CoFe2Mn2 (R3m, no. 160) by DFT (r2SCAN) => lowest zone-centre optic mode frequency (negative when imaginary) 114.0 cm-1